Calculated properties

Within LDA, Sr2HfGeO6 (space group Fm-3m, cubic) (remark: doubtful) is found to have a CBM effective mass of 0.36 m_e. Within GW (G0W0 from PBE), SnGeO4 (space group P2_1/c, monoclinic) is found to have a computed band gap of 1.95 eV.